First-principles data

r²SCAN+rVV10 run on Ba2Lu2S5 [Cmcm] finished: first-step mass loss due to S release = 4.1 %
r²SCAN+rVV10 run on BaLu2S4 [Cmcm] finished: first-step mass loss due to S release = 5.2 %
r²SCAN+rVV10 run on TlLuS2 [R3m] finished: first-step mass loss due to S release = 3.6 %
DFT (r2SCAN) run on CaAl3GeS5 [P-3m1] finished: first-step mass loss due to S release = 36.2 %
DFT (r2SCAN) run on K2TiS3 [Amm2] finished: first-step mass loss due to S release = 14.4 %
DFT (r2SCAN) run on ordered In0.75Ga0.25S [P-6m2] finished: first-step mass loss due to S release = 17.7 %
r²SCAN+rVV10 run on AcTh2PS4 [I4/mcm] finished: first-step mass loss due to S release = 1.9 %
r²SCAN+rVV10 run on K2SnS2 [P21/m] finished: first-step mass loss due to S release = 6.1 %
r²SCAN+rVV10 run on Sr2Lu2S5 [Amm2] finished: first-step mass loss due to S release = 2.8 %
DFT (r2SCAN) run on InAlS2 [I4/mcm] finished: first-step mass loss due to S release = 7.8 %
DFT (r2SCAN) run on NaCuS [P63/mmc] finished: first-step mass loss due to S release = 13.5 %
r²SCAN+rVV10 run on ScInS2 [R-3m] finished: first-step mass loss due to S release = 7.2 %
r²SCAN+rVV10 run on PbSnS2 [P21/m] finished: first-step mass loss due to S release = 8.2 %
DFT (r2SCAN) run on La2ZrS5 [C2/c] finished: first-step mass loss due to S release = 6.1 %